DFT results

ωB97X-D3(BJ) gives gaseous IrHF2 (name: difluorohydridoiridium) a harmonic wavenumber (mode 1 of 6 in ascending order) of 181 cm-1, a harmonic wavenumber (mode 2 of 6 in ascending order) of 223 cm-1, a harmonic wavenumber (mode 3 of 6 in ascending order) of 612 cm-1, a harmonic wavenumber (mode 4 of 6 in ascending order) of 703 cm-1, a harmonic wavenumber (mode 5 of 6 in ascending order) of 705 cm-1 and a harmonic wavenumber (mode 6 of 6 in ascending order) of 2417 cm-1.

RPBE at r2SCAN's lattice predicts that substitutional C on the O site adjacent to substitutional Zr on the Hf site (CO–ZrHf) in monoclinic HfO₂ [P2₁/c, no. 14] (charge +3, at a 3-fold site of O, C1 symmetry, local vibrational mode: the 2nd highest of 2, mainly a stretch of O-C) (remark: its lab check passed, but had no case like this) has a harmonic wavenumber of 927 cm-1.

r2SCAN+rVV10 gives the band of the umbrella of SiH3 bonded to Ge (2 modes per cell) at the reacting site after the step Si2H6(g) → SiH3* + SiH3* (at neighbouring atoms of two dimers in one row (bare Ge and bare Ge)) on otherwise H-terminated Si(001)-2×1 (2.4 nm² cell) (remark: the product may have lower forms) a harmonic wavenumber (intensity-weighted mean) of 864 cm-1 and a harmonic wavenumber with D in place of H of 640 cm-1.

rev-vdW-DF2 predicts that the band of the skeletal bend at Mo bonded to five C and O (mixed with the skeletal bend at C bonded to Mo and O; one mode per cell) at the reacting site after the step Mo(CO)6 → Mo(CO)5* + CO on hydroxylated α-cristobalite SiO₂(101) (single silanols, 4.9 OH/nm²) (1.6 nm² cell) (remark: such values missed their lab check in r2SCAN+rVV10; the product may have lower forms) has a harmonic wavenumber of 623 cm-1.

ωB97X-D3(BJ) gives gaseous LuBr3 (name: lutetium tribromide) a harmonic wavenumber (mode 1 of 6 in ascending order) of 32 cm-1, a harmonic wavenumber (mode 2 of 6 in ascending order) of 52 cm-1, a harmonic wavenumber (mode 3 of 6 in ascending order) of 53 cm-1, a harmonic wavenumber (mode 4 of 6 in ascending order) of 217 cm-1, a harmonic wavenumber (mode 5 of 6 in ascending order) of 267 cm-1 and a harmonic wavenumber (mode 6 of 6 in ascending order) of 267 cm-1.

rev-vdW-DF2 gives the band of the antisymmetric N-C stretch of CH3 bonded to N (mixed with the skeletal bend at Hf bonded to five N; 2 modes per cell) at the reacting site after the step N-H* + Hf(NMe2)4 → N-Hf(NMe2)3* + HNMe2 on NH₂/H-terminated AlN(101̄0) (one NH₂ on each surface Al, one H on each surface N) (0.9 nm² cell) (remark: the product may have lower forms) a harmonic wavenumber (intensity-weighted mean) of 1146 cm-1.

rev-vdW-DF2 gives the band of the free O-H stretch of hydrogen-bonded OH2 bonded to Zr (3 modes per cell) on hydroxylated monoclinic ZrO₂(1̄11) with terminal OH, bridging OH and H₂O densities of 2.3, 2.3 and 2.3 nm⁻² respectively (1.3 nm² cell) (remark: such values missed their lab check in r2SCAN+rVV10) a harmonic wavenumber (intensity-weighted mean) of 3596 cm-1.

r2SCAN+rVV10 predicts that the band of the C-C stretch of CH3 bonded to C (mixed with the skeletal bend at Ru bonded to C and 9 Ru; one mode per cell) at the reacting site before the step Et* + H* → C2H6 (earlier: C2H6 dissociates at a bond to H) on pristine Ru(0001) (1.0 nm² cell) (remark: such values missed their lab check in r2SCAN+rVV10) has a harmonic wavenumber of 975 cm-1.

DFT (PBEsol) predicts that substitutional P adjacent to H in an interstitial position (P(Ge)–Hᵢ) in Ge-I (at the measured lattice, charge 0, C3v symmetry, local vibrational mode: the 3rd highest of 4, 2-fold degenerate) (remark: the structure may be metastable in r2SCAN) has a harmonic wavenumber (64-site cell, one k-point) of 320 cm-1.

HSE06 at r2SCAN's lattice gives substitutional P on the Si site adjacent to O in an interstitial position (P(Si)–Oᵢ) in 4H-SiC [P6₃mc, no. 186] (4H polytype, charge +1, C1 symmetry, local vibrational mode: the 3rd highest of 3 found about its light atoms, mostly of atoms other than the defect's O and P, in a phonon gap) (remark: its lab check passed, but had no case like this; the defect has a further local mode, which wasn't calculated) a harmonic wavenumber of 713 cm-1.

r2SCAN meta-GGA predicts that substitutional Al on the In site adjacent to substitutional C on the O site (AlIn–CO) in bixbyite In₂O₃ (charge +4, C1 symmetry, local vibrational mode: the 5th highest of 7 found about its light atoms, mainly a stretch of O-Al) (remark: its lab check passed, but had no case like this; further local modes may be missing) has a harmonic wavenumber of 767 cm-1, a harmonic wavenumber (¹³C in place of ¹²C at the defect's C) of 766 cm-1 and a harmonic wavenumber (¹⁸O in place of ¹⁶O at an O 1.75 Å from the defect's Al) of 739 cm-1.

r2SCAN+rVV10 predicts that a gain peak (mostly the bend of NH bonded to two Si) in the infrared difference spectrum (after less before, reacting groups only, field normal to the surface, 20 cm-1 line width) of the step N-H* + SiH3(NiPr2) → N-SiH3* + HNiPr2 on (0001) surface of β-Si₃N₄ bearing 6.0 NH₂ and 6.0 NH per square nanometer (1.5 nm² cell) (remark: such values missed their lab check in r2SCAN+rVV10; the product may have lower forms) has a harmonic wavenumber of 1203 cm-1.

r2SCAN+rVV10 predicts that the band of the O-H stretch of hydrogen-bonded OH bonded to two Al (the 3rd highest in wavenumber of 3 such; one mode per cell) at the reacting site after the step O-H* + MoF6 → O-MoF5* + HF on hydroxyl-terminated α-Al₂O₃(0001) (15.3 μ-OH/nm²) (1.4 nm² cell) (remark: such values missed their lab check in r2SCAN+rVV10; the product may have lower forms) has a harmonic wavenumber of 3672 cm-1 and a harmonic wavenumber with D in place of H of 2675 cm-1.

RPBE at r2SCAN's lattice gives substitutional Si on the Zn site (SiZn) in B4 ZnO (charge +2, C3v symmetry, local vibrational mode: the 3rd highest of 3, mostly of atoms other than the defect's Si) (remark: its lab check passed, but had no case like this) a harmonic wavenumber of 762 cm-1.

r2SCAN meta-GGA gives F on S's site next to interstitial H in 2H-MoS2 [P63/mmc] (2H polytype, at the measured lattice, charge 0, Cs symmetry, local vibrational mode: the 2nd highest of 3) a harmonic wavenumber of 820 cm-1 and a harmonic wavenumber (D in place of the defect's H) of 601 cm-1.

RPBE at r2SCAN's lattice predicts that an O-site vacancy adjacent to H in an interstitial position (V(O)–Hᵢ) in hafnon (HfSiO₄) (charge +1, Cs symmetry, local vibrational mode: the highest of 2, mainly a stretch of Si-H) (remark: the H fills the vacancy; rough, as the stretch pulls hard on its neighbours) has a harmonic wavenumber of 2053 cm-1.

ωB97X-D3(BJ) predicts that gaseous CHBr⁻ (doublet, anion of: bromomethylene) has a harmonic wavenumber (mode 1 of 3 in ascending order) of 419 cm-1, a harmonic wavenumber (mode 2 of 3 in ascending order) of 1088 cm-1 and a harmonic wavenumber (mode 3 of 3 in ascending order) of 2830 cm-1.

HSE06 at r2SCAN's lattice predicts that interstitial H in β-Ga2O3 [C2/m] (charge +1, Cs symmetry, local vibrational mode: the 3rd highest of 3, a bend or wag of H across its bond to O) has a harmonic wavenumber of 1372 cm-1.

ωB97X-D3(BJ) gives gaseous CoOF⁻ (quartet, anion of: fluorooxocobalt) a harmonic wavenumber (mode 1 of 4 in ascending order) of 152 cm-1, a harmonic wavenumber (mode 2 of 4 in ascending order) of 155 cm-1, a harmonic wavenumber (mode 3 of 4 in ascending order) of 541 cm-1 and a harmonic wavenumber (mode 4 of 4 in ascending order) of 905 cm-1.

ωB97X-D3(BJ) gives gaseous RuOCl⁻ (quintet, anion of: chlorooxoruthenium) a harmonic wavenumber (mode 1 of 4 in ascending order) of 103 cm-1, a harmonic wavenumber (mode 2 of 4 in ascending order) of 106 cm-1, a harmonic wavenumber (mode 3 of 4 in ascending order) of 286 cm-1 and a harmonic wavenumber (mode 4 of 4 in ascending order) of 850 cm-1.

rev-vdW-DF2 predicts that the band of the symmetric C-H stretch of CH3 bonded to C (one mode per cell) at the reacting site after the step EtSH → SEt* + H* (EtSH dissociates at a bond to H) on bare Co(0001) (0.8 nm² cell) (remark: such values missed their lab check in r2SCAN+rVV10; the product may have lower forms) has a harmonic wavenumber of 2927 cm-1.

rev-vdW-DF2 predicts that the band of the P-H stretch of PH bonded to two In and P (4 modes per cell) on InP(100)-(2×2), ending in P dimers with one H each (1.4 nm² cell) has a harmonic wavenumber (intensity-weighted mean) of 2300 cm-1.